Calculated properties

PBEsol gives substitutional Zr on the Ti site (Zr(Ti)) in cubic Be4TiV intermetallic (F-43m, No. 216) (x_Zr = 12.5%) a density of states within about 0.4 eV of the Fermi energy of 0.637 states/eV per atom, a spin polarisation near the Fermi level of -33.39 %, a net spin magnetization integrated over the cell of 17.82 Bohr magnetons and a largest on-site spin moment of 1.369 Bohr magnetons.
AM05 predicts that a neutral Al antisite on the Y site (AlY) in trigonal yttrium aluminum germanide YAl2Ge2 (P-3m1, No. 164) (supercell size: 30 atoms) has a density of states within about 0.4 eV of the Fermi energy of 0.290 states/eV per atom.
r2SCAN predicts that LuSc3S4 (Pm-3m) has a volume per atom of 18.1 Å^3/atom.
PBEsol predicts that substitutional Ga on the Al site (GaAl) in trigonal CoAl2 intermetallic (P-3m1, No. 164) (x_Ga = 25%) has a density of states within about 0.4 eV of the Fermi energy of 0.655 states/eV per atom, a spin polarisation near the Fermi level of -11.72 %, a net spin magnetization integrated over the cell of 0.791 Bohr magnetons and a largest on-site spin moment of 0.485 Bohr magnetons.
PBEsol+D3 predicts that the (100) surface of GeSiO4 (P-421m) (6.5 Å film) has an E_vac − E_CBM of 5.46 eV.
PBE+D3(BJ) gives trigonal ordered GaTe0.5Se0.5 (P-3m1, No. 164) an a-axis length of 3.934 Å, a unit-cell edge length c of 16.26 Å, a density of 5.274 g/cm³, an average distance from each atom to its closest neighbor of 2.517 Å and a mean interlayer distance of 8.130 Å.
PBEsol predicts that the (100) surface of BaZn2Sn2 (P4/nmm) (9.5 Å film) has an E_surf of 0.69 J/m^2.
PBEsol predicts that MnP-type nickel monosilicide (100) (5.1 Å thick) has an E_surf of 2.41 J/m^2.